Formula & Symmetry & System & Functional & Result \\
\hline
MgZnO$_{2}$ & P3m1, No. 156 & +1% biaxial strain in the (0001) plane & PET-OMat-S+D3(BJ) (machine-learned potential) & average volume per atom 12.1 A^3/atom \\
CsRbHfF$_{6}$ & P3m1, No. 156 & +1% uniaxial strain along [11-20] & DFT (PBE) & average volume per atom 20.0 A^3/atom \\
TiNbCu$_{6}$ & Pmm2, No. 25 & - & r2SCAN meta-GGA & average volume per atom 12.9 A^3/atom \\
LaYO$_{3}$ & P3m1, No. 156 & +2.4% biaxial strain in the (0001) plane & GW (G0W0 from PBE) & calculated smallest direct gap 6.050 eV \\